Calculated properties

| crystal | symmetry | theory | net magnetic moment [μB/atom] |
|---|---|---|---|
| Pt$_2$RhNi$_3$ | P3m1, no. 156 | r2SCAN meta-GGA | 0.6 |